Formula; Space group; Case; Method; Remark; Average inverse relaxation time for phonon-defect scattering at 2 THz (mass term only) [ns⁻¹]; Average inverse relaxation time for phonon-defect scattering at 3 THz (mass term only) [ns⁻¹]; Average inverse relaxation time for phonon-defect scattering at 4 THz (mass term only) [ns⁻¹]; Average inverse relaxation time for phonon-defect scattering at 6 THz (mass term only) [ns⁻¹]; Average inverse relaxation time for phonon-defect scattering at 8 THz (mass term only) [ns⁻¹]; Average inverse relaxation time for phonon-defect scattering at 12 THz (mass term only) [ns⁻¹]
4H-SiC; P63mc; O on C's site, 4H polytype, hexagonal (h) C site, charge +1, 1 unpaired electron, no free-carrier scattering, 1e20 defects/cm³; r²SCAN + T-matrix and Boltzmann transport; "this method missed its lab check on dopants that give free carriers; leaves out scattering by the defect's spin or reorientation"; 0.0014; 0.0073; 0.024; 0.13; 0.69; 0.82